Simulation summary

With DFT-PBEsol, we obtain for ZrRuNiSi<sub>2</sub> (I-4m2) (remark: without LO-TO splitting) a highest optical phonon frequency at Γ of 522 1/cm.
Calculations on Al<sub>2</sub>Se<sub>5</sub> (I4/m) (biaxially strained by -1% in the (001) plane) with DFT-r2SCAN (remark: without LO-TO splitting) yield a highest optical phonon frequency at Γ of 415 1/cm.
With DFT-PBEsol, we obtain for Zn3MoN4 (Pmn21) (-3% biaxial strain in the (001) plane) (remark: without LO-TO splitting) a highest optical phonon frequency at Γ of 855 1/cm.
With DFT-PBEsol, we obtain for TiAu<sub>2</sub>Cd (Fm-3m) (remark: without LO-TO splitting) a highest optical phonon frequency at Γ of 168 1/cm.